Computed values

formula; space group; case; functional; remark; result
gaseous Ir(OAc)2⁺; -; triplet, cation of: bis(acetato)iridium; PBE0-D3(BJ)//ωB97X-D3(BJ); the singlet is spin-contaminated, so the true gap is probably about twice this; electronic energy of the singlet state with respect to the triplet state 0.25 eV
reaction Al(CH3CH(CH2)CH3)(CH2CHCH2)* → Al(CH3CH(CH2)CH3)* + CH2CHCH2* on Al/Ni-terminated NiAl(110); -; -; optB88-vdW//rev-vdW-DF2; this method puts whole depositions too far uphill; ΔE of reaction with adsorbates at infinite separation 0.17 eV
adsorbate-free Cu(111); -; "O atom (in CO; bonded to C) of reacted tricarbonyl(1,3-cyclohexadiene)ruthenium (split into C8H8O2Ru (on Cu) and CO (on Cu)), adsorbed at a surface density of 1.14 × 10¹⁴ per cm²"; PBEsol ΔSCF on r2SCAN+rVV10 geometries; "its lab check passed, but had no case like this; other products may be lower"; O 1s core-electron binding energy (CEBE) from E_F on a scale anchored to one measured line 531.47 eV
free pair of neutral vanadium and gallium atoms; -; head-on impact, CM-frame energies, lowest electronic state obtained; scalar-relativistic CCSD(T); not checked against measurements; "distance of closest approach at 1 eV 1.914 Å; distance of closest approach at 3 eV 1.772 Å; distance of closest approach at 30 eV 1.264 Å; distance of closest approach at 100 eV 0.991 Å; distance of closest approach at 300 eV 0.746 Å; distance of closest approach at 1000 eV 0.528 Å"
gaseous Ti(tBu)Cl3; -; name: (tert-butyl)trichlorotitanium; ωB97M-V//ωB97X-D3(BJ); -; change in anion energy upon geometry optimization from the neutral structure -0.51 eV
adsorbate-free Ru(0001); -; "C atom (bonded to 3 H and Al, and to Ru of the surface; one of 2 alike) of intact adsorbed AlHMe2, adsorbed at a surface density of 0.99 × 10¹⁴ per cm²"; PBEsol ΔSCF on r2SCAN+rVV10 geometries; "not checked against measurements; at best metastable, as a reacted form is lower"; core-level C 1s binding-energy shift (relative to C bonded to 3 H and Al in gaseous AlHMe2, after adding the adsorbate-free surface's work function) -1.18 eV
gaseous pyridine; -; "C atom (bonded to H and 2 C; the higher in binding energy of 2 such), molecule in isolation"; PBEsol ΔSCF on r2SCAN+rVV10 geometries; -; "C 1s CEBE (vs. vacuum, calibrated to one measured line) 291.09 eV; ΔE_B(C 1s) relative to C bound to 4 H in CH4(g) 0.25 eV"
hydrogenated amorphous silicon carbonitride (SiCN:H) with 39% H (modelled as Si36N22C28H54); -; reaction Si-N + HF → Si-F + H-N of one molecule with one Si-N bond, at one 1.73 Å bond picked as typical, with the attacked Si bonded to 1 H and 3 N, and the leaving N to 3 Si at angles of 100° and 131° to the bond; PBE0-D3(BJ) on r2SCAN+rVV10 geometries; "the glass is a bond-switching model; the attacked bond doesn't fully break; a higher saddle may lie on the way"; calculated E_g (Γ point, TS) 5.72 eV
amorphous SiOCN with 11% H (modelled as Si40O40N18C10H14); -; one Cl2 molecule, at one cell's bottleneck, in a ring of 8 Si, 1 C, 2 N and 5 O atoms, centred 2.14 Å from the nearest atom of the undisturbed glass, closest contact Cl to H 2.41 Å; r2SCAN on r2SCAN+rVV10 geometries; "not checked against measurements; the glass is a bond-switching model; for the intact gas, which may also react with the glass"; "gas permeation barrier, taken as the maximum insertion energy along the easiest path through the glass with respect to the free gas 0.99 eV; E_a for diffusion (highest transition state on the easiest route through the glass vs. the most stable site) 0.99 eV"
pseudomorphic Ag film on Ir(110); -; -; DFT (PBEsol); the same calculation in r2SCAN+rVV10 missed its lab check on wetting; "per-atom energy of deposited monolayer 1 relative to the unstrained bulk metal (negative if the film wets the substrate) -0.62 eV; ΔE per atom for adding monolayer 2 from unstrained bulk metal -0.03 eV; ΔE per atom for adding monolayer 3 from unstrained bulk metal 0.01 eV; γ(1 ML/substrate) − γ(bare substrate), with μ_metal = E_bulk -0.96 J/m^2; cohesive energy per atom of the first monolayer on the substrate, including film–substrate bonding, vs. free atoms (positive = bound) 3.71 eV; energy per atom to bury the first monolayer beneath the top substrate layer 1.94 eV"
free pair of neutral sodium and potassium atoms; -; most stable electronic state found, E = 0 for the dissociated atoms; scalar-relativistic LDA; not checked against measurements; "two-body interaction energy at 0.4 Å separation 999.1 eV; two-body interaction energy at 0.45 Å separation 745.2 eV; two-body interaction energy at 0.5 Å separation 550.0 eV; two-body interaction energy at 0.6 Å separation 309.9 eV; two-body interaction energy at 0.7 Å separation 187.4 eV; two-body interaction energy at 0.8 Å separation 121.1 eV"
the reaction RuCl(CO)* → Ru(CO)* + Cl* on Ru/Si-terminated CsCl-type RuSi(110); -; -; rev-vdW-DF2; -; "r(Ru···Cl) of the scissile bond in the transition structure 3.74 Å; imaginary frequency of the transition state (magnitude, rigid slab) 36 cm^-1; net Bader charge on the adsorbate in the activated complex -1.12 e; ZPE correction to the forward barrier -0.02 eV"
hydroxylated α-quartz SiO2(0001) (9.7 geminal silanols/nm²); -; etch step (*O)2SiF2 + CF2(g) → (*O)SiF2-CF2-*O (CF2 inserting into the Si-O back bond), 1.44 nm² supercell; rev-vdW-DF2//r2SCAN+rVV10; not checked against measurements; "adsorption energy ΔE_ads of the unreacted species (more negative = more strongly bound) -0.45 eV; E(product) − E(separated reactants) -0.28 eV; reaction energy from separated reactants to product at the most favorable site found -0.68 eV"
reaction cyclo[C(CH3)(SiH3)CHCHCHCH]* → (MeCp)* + SiH3* on Sc/Si-terminated ScSi(010) (axes c < a < b); -; -; harmonic transition-state theory on RPBE//rev-vdW-DF2; "the program warned about an electronic state; it probably has a faster way to split"; "log10 of the forward rate constant in s⁻¹ at 200 °C 9.7; log10 of the forward rate constant in s⁻¹ at 300 °C 10.4; log10 of the forward rate constant in s⁻¹ at 400 °C 10.8; lg(k_rev/s⁻¹) at 300 °C, site-normalised, unit coverages -2.3; log10 of the reaction probability per gas-surface collision at 300 °C -1.5"
rutile TiO2; P42/mnm; Ga on Ti's site, charge +1, spin 1, about Cs symmetry, nucleus: O with 1 Ga at 2.02 Å and 2 Ti at 2.12 to 2.13 Å, with the most spin, mean of 2 alike; r2SCAN on HSE06 geometries; in a test radical the isotropic part was over 25% off the all-electron value; "a_iso(¹⁷O) -47.8 MHz; anisotropic ¹⁷O hyperfine coupling constant b (A∥ = a + 2b) -59.4 MHz"
surface dissociation step CH3CCH* + * → CH2CCH* + H* on Al/Sc-terminated Al3Sc(111); -; -; optB88-vdW//rev-vdW-DF2; not checked against measurements; ΔE of reaction with adsorbates at infinite separation 0.28 eV
monoclinic (P21/c) HfO2 with Ca on 3.12% of the cation sites and compensating vacancies on 1.56% of the O sites; -; clamped to the polar phase's (001) plane at +3% biaxial strain, in its own lowest orientation, one quasi-random Hf31CaO63 cell; DFT (r2SCAN); not checked against measurements; "tr(ε^S)/3 (static, relative) 18.0; static out-of-plane κ at fixed strain, long and twofold axes in the film plane 19.6; ε_∞ (mean) 4.47; minimum principal static dielectric constant (clamped, constant strain) 15.5; middle eigenvalue of the static dielectric tensor at fixed strain 18.9; largest principal static relative permittivity ε^S 19.7"
short-circuited SrRuO3/PbTiO3/SrRuO3 (001) capacitor with a tetragonal P4mm film and RuO2-terminated electrodes; -; 17 cation planes thick, ending in PbO, cubic perovskite SrRuO3 strained to fit the film, abrupt single-domain model, with Sr in place of all the outermost cations at its top interface, at the bottom electrode; r2SCAN+rVV10; "this method missed its lab check; carriers spilled into the film in r2SCAN+rVV10, so barriers and fields reflect a pinned band edge, not the interface; sensitive to spin; a band edge is near the Fermi level in r2SCAN+rVV10, so carriers may spill into the film; includes any change in the interface's bonding"; "electron barrier change ΔΦ_n upon polarization switching (away from the electrode minus toward it) 0.99 eV; change in electron barrier height on polarisation reversal (away from the electrode minus towards it, rescaled to a thick film) 1.79 eV; effective screening length λ_eff 0.086 Å"
gas-phase negative ion formation via e⁻ + MnBr(CO)5 → Mn(CO)5 + Br⁻; -; -; PBE0-D3(BJ)//ωB97X-D3(BJ); not checked against measurements; thermochemical reaction threshold ΔE(0 K) -0.60 eV
amorphous Al2O3 with 7.2 OH per nm²; -; "reaction O-H* + MoCl5 → O-MoCl4* + HCl at a full inhibitor layer of butyl(dimethylamino)dimethylsilane (bound by SiMe2(nBu)(NMe2) + H* → SiC6H15* + C2H7N; 2.7 per nm²), less one molecule per cell,, 1.11 nm² cell, gas at 10 Pa"; transition-state theory on optB88-vdW//r2SCAN+rVV10; "not checked against measurements; an unconfirmed saddle; one patch of a glass that a learned potential made; the reference layer relaxed to a lower form; the separated products may be too high; the slab has a lower form; with estimated vibrations"; "log10 of the site-normalised net rate (s⁻¹) at 250 °C, parallel reactions not considered 0.2; log10 of the site-normalised net rate (s⁻¹) at 400 °C, parallel reactions not considered -0.2; log10 of the site-normalised net rate (s⁻¹) at 550 °C, parallel reactions not considered -0.4"
gaseous Mo(NH3); -; name: amminemolybdenum; B2GP-PLYP-D3(BJ)//ωB97X-D3(BJ); "not checked against measurements; spin-contaminated; the ion is at best metastable"; vertical electron detachment energy of the anion 0.30 eV
diamond cubic Si; Fd-3m; Mo on Si's site, neutral, 2 unpaired electrons; hybrid DFT (HSE06); from a small supercell, whose images affect the defect strongly; "interatomic separation r(Mo-Si) for the 4 Si atoms closest to Mo 2.44 Å; Mo–Si bond-stretching force constant (4 nearest Si neighbours) 9.3 eV/Å²"
clean tungsten (110) surface; -; "tetrakis(tert-butoxo)hafnium adsorbed on a full inhibitor layer of pyridine (bound by pyridine → C5H4N* + ½ H2; 4.7 per nm²), in-plane cell area 1.48 nm², pressure of the gas 10 Pa"; transition-state theory on rev-vdW-DF2//r2SCAN+rVV10; "not checked against measurements; with estimated vibrations"; common logarithm of the fraction of sites occupied by the intact molecule at equilibrium at 250 °C, disregarding reactions -10.3
hydroxylated hexagonal La2O3(0001), with 10.0 OH per nm²; -; "band of the bend of OH bonded to three La (mixed with the bend of OH bonded to two La; the 5th highest in wavenumber of 6 such; 6 modes per cell), 1.2 nm² cell"; rev-vdW-DF2; "not checked against measurements; one of several forms of this termination"; per-cell infrared absorption intensity for light polarized normal to the surface 17 km/mol
interstitially incorporated K in amorphous Al3O3N; -; q = +1, E_F = E_g/2 above the VBM, average of the lowest-energy sites of all cells; r2SCAN+rVV10 on r2SCAN geometries; "not checked against measurements; a learned potential made the glass; the glass settled further in some cells"; "incorporation energy with respect to bulk K -0.30 eV; incorporation energy relative to an isolated K atom -1.22 eV"
MnCl2 surface with (10-14) orientation; -; reaction Mn(PMe3)* + 2 Cl* → Mn vacancy + MnCl2(PMe3)(g) at a top Mn atom (originally bonded to 5 Cl), surface unit cell of 1.58 nm²; r2SCAN+rVV10; not checked against measurements; energy change on desorption of the etch product 2.91 eV
amorphous indium gallium oxide with an atomic In:Ga ratio of 1:2; -; Ga atom (bonded to 4 O at 1.85 to 1.88 Å), non-defective cell, melt-quench realization 2; HSE06 on r2SCAN geometries; "such values missed their lab check; a learned potential made the glass"; ⁷¹Ga quadrupolar coupling constant C_Q 9.9 MHz
GaF3 (bulk); R-3c; etch reaction GaF3(s) + 3 CH4(g) → Ga(CH3)3(g) + 3 HF(g); HSE06-D3(BJ)//r2SCAN+rVV10; only r2SCAN+rVV10 has a lab check's verdict; ΔE_rxn per atom removed (overall reaction) 5.22 eV
amorphous indium zinc oxide with an atomic In:Zn ratio of 1:1; -; "O atom (of a hydroxyl; neighbours Zn at 2.02 Å (which has 4 O), In at 2.21 Å (6 O), Zn at 2.27 Å (5 O); H at 0.990 Å; 0.99 Å from the defect) at interstitial H (charge +1; as a hydroxyl; nearest metals Zn at 2.4 Å, In at 2.5 Å, Zn at 2.6 Å, In at 2.6 Å and In at 2.7 Å)"; DFT (r2SCAN); "not checked against measurements; a learned potential made the glass; without the cell's charged background, about 0.2 eV higher per unit of positive charge; with the core hole its sign may differ"; "ΔE_B(O 1s, initial state) with respect to the pristine-film O average 0.59 eV; change in the atom's initial-state O 1s binding energy on introducing the defect 0.69 eV"
amorphous In-Ga-Zn oxide (In:Ga:Zn = 4:1:1); -; "In atom (bonded to 6 O; 3.32 Å from the defect) at an O vacancy (charge +2; the missing O was bonded to 3 In and 1 Ga; nearest metals Ga at 2.1 Å, In at 2.5 Å, In at 2.5 Å, In at 2.6 Å and Zn at 2.8 Å)"; LAK on r2SCAN geometries; "such values missed their lab check, which had only other elements; a learned potential made the glass"; ¹¹⁵In quadrupolar coupling constant C_Q -240 MHz
CH3CH2CH adsorbate on the N/Ti-terminated TiN(100) facet; -; -; rev-vdW-DF2; this method missed its lab check; formation energy ΔE_f with respect to gaseous CH4 and H2 2.89 eV
H2O adsorbed on fluorinated MgO(111), with 13.1 bridging F per nm²; -; molecular adsorption, coverage 1.09 nm⁻²; RPBE-D3//r2SCAN+rVV10; not checked against measurements; adsorbate binding energy E_b (more negative = stronger binding) -0.12 eV